DFT results

Calculations on the TiInF$_4$(110) surface (No. 215) (7.2 Å thick film) with PBEsol yield a magnetization M of 0.2 μB/atom. Calculations on ordered Sc$_{0.5}$Al$_{0.5}$N (No. 141) with LAK yield a theoretical direct band gap of 1.751 eV. With PBE, we obtain for a (100) film of W3Ge2Si4 (about 12 Å thick ({112} on the underlying tetragonal axes), with Pt for the outermost Si) an electron work function of 4.2 eV. With PBEsol, we obtain for the NiCo$_2$Si$_6$(10$\bar{1}$0) surface (No. 164) (13.1 Å thick film) a surface energy γ of 2.1 J m⁻². Calculations on a sheet of HfTiS2Se2 (P2/m) (1 layer) with PBE+D3(BJ) yield an electron work function of 5.4 eV. Calculations on a neutral Ru monovacancy (site 1 of 2) in NbRu$_2$TiO$_8$ (No. 35) (simulation box of 24 atoms) with PBEsol yield a D(E) averaged from about 0.4 eV below to about 0.4 eV above E$_F$ of 0.434 states/eV per atom. Calculations on CdAgPO4 (Cmcm) with RPBE yield a theoretical energy gap of 1.1 eV. With SevenNet-0 (machine-learned potential), we obtain for ordered MgGeAs$_{1.5}$P$_{0.5}$ (No. 5) a G$_{VRH}$ of 16.04 GPa, an E$_{Hill}$ of 43.60 GPa, a highest zone-center phonon frequency of the computed cell of 342.4 1/cm, a ΔH$_{mix}$ relative to MgGeP$_2$ (I$\bar{4}$2d) and MgGeAs$_2$ (I$\bar{4}$2d) of -5.540 meV per atom, a ν (Hill average) of 0.359 and an isotropic aggregate V$_P$ of 4.399 km s⁻¹. Calculations on the Ni$_3$Hf(0001) surface (No. 194) (6.4 Å thick film) with r2SCAN (remark: doubtful) yield a D(E) averaged from about 0.2 eV below to about 0.2 eV above E$_F$ of 0.787 states/eV per atom. Experiment gives undoped Cu2CdSnS4 (stannite, I-42m) a band gap of 1.29 eV (direct). With r2SCAN, we obtain for a N substitutional on S in stannite CCdTS (site fraction 1/16) a theoretical largest energy gap near the Fermi level of 0.322 eV and a theoretical HOMO-LUMO gap of 0.000 eV. With PBEsol, we obtain for AlMg (No. 51) a ρ of 2.255 g cm⁻³, a mean nearest-neighbour (NN) spacing of 2.933 Å, a mean bond length at the Mg site for 12-fold coordination of 2.995 Å and a mean bond length at the Al site for 12-fold coordination of 2.984 Å. Calculations on the (010) surface plane of scandium orthotantalate (ScTaO$_4$) (No. 2) (10.2 Å thick film) with PBEsol yield a conduction band minimum below the vacuum level of 1.1 eV. Calculations on SnGeSi (No. 164) with PW91 yield a D(E) averaged from about 0.4 eV below to about 0.4 eV above E$_F$ of 0.083 states/eV per atom. With PBEsol, we obtain for Pb substituting for Sb in rhombohedral Sb (R-3m) (1 in 32) a lattice parameter a of 4.315 Å, a c lattice constant of 11.14 Å, an average distance from the dopant site to its 6 nearest neighbors of 3.139 Å and an atomic volume change ΔΩ/Ω$_0$ of -0.131 %. With PBE, we obtain for AlOs$_2$W (No. 225) (remark: doubtful) a D(E) averaged from about 0.4 eV below to about 0.4 eV above E$_F$ of 0.644 states/eV per atom. Calculations on a F substitutional on O (next to 1 Al) in AlScIn$_2$O$_6$ (No. 187) (site fraction 1/18) with SevenNet-0+D3(BJ) (machine-learned potential) yield a substitution energy E$_{sub}$ of -0.2 eV. With LDA, we obtain for an In substitutional on W in TaWSeTe$_3$ (No. 156) (site fraction 1/4) (remark: doubtful: it includes the strain energy of another functional's geometry) a substitution energy E$_{sub}$ of 2.1 eV. With MACE-MPA-0 (machine-learned potential), we obtain for RuGe2 (Fm-3m) an E$_f$ of -0.1 eV atom⁻¹. Calculations on the α-gallium trifluoride(10$\bar{1}$0) surface (7.2 Å thick film) with HSE06@PBE yield an IP of 11.4 eV. Calculations on Ga2AlInO6 (R3) with PBE yield an electron effective mass of 0.25 m₀. Calculations on a neutral Zn monovacancy in gahnite (zinc aluminate) (28 atoms per supercell, pure elements as reference) with r2SCAN yield an energy of formation of 6.9 eV. Calculations on the NiFe$_5$(010) surface (No. 65) (7.8 Å thick film) with EAM (force field) yield a surface energy γ of 1.5 J m⁻². With BLYP, we obtain for the TiHfN(100) surface (No. 31) (7.9 Å thick film) a D(E) averaged from about 0.2 eV below to about 0.2 eV above E$_F$ of 0.836 states/eV per atom. Calculations on the ordered W$_{0.5}$Mo$_{0.5}$Si$_2$(100) surface (No. 12) (11.7 Å thick film) with PBE yield a D(E) averaged from about 0.2 eV below to about 0.2 eV above E$_F$ of 0.404 states/eV per atom. With PBEsol, we obtain for the (100) surface of α-MgH2 (P42/mnm) (15.6 Å film) a conduction band minimum below the vacuum level of 2.9 eV. With PBEsol, we obtain for neutral interstitial O in L10 FeNi (simulation box of 32 atoms) a maximum change in position of a host atom of 0.127 Å. With PBE+D3(BJ), we obtain for neutral Nb on the Ta site (site 1 of 2) in ordered Ta$_{0.75}$Nb$_{0.25}$Se$_2$ (No. 187) (36 atoms per supercell, pure elements as reference) an energy of formation of -0.1 eV. Calculations on ZrSiC$_2$ (No. 156) with revPBE yield a theoretical largest energy gap near the Fermi level of 1.154 eV and a theoretical HOMO-LUMO gap of 1.154 eV. Experiment gives ZnS (zinc blende, F-43m) a band gap of 3.68 eV (direct, bulk). Calculations on 15R-zinc(II) sulfide (No. 160) with HSE06+D4 yield a theoretical direct band gap of 3.501 eV. With PBEsol, we obtain for the Cu$_3$Ni(11$\bar{2}$0) surface (No. 166) (6.2 Å thick film) (remark: doubtful: the cells may be in different spin or electronic states, so their differences needn't come from the stated change) a D(E) averaged from about 0.2 eV below to about 0.2 eV above E$_F$ of 0.645 states/eV per atom. With optB88-vdW, we obtain for the PdRb$_2$Te$_2$(100) surface (No. 71) (4.0 Å thick film) an electron work function of 3.6 eV. With PBEsol, we obtain for the TiGe$_2$O$_6$(001) surface (No. 5) (17.3 Å thick film) an IP of 8.2 eV.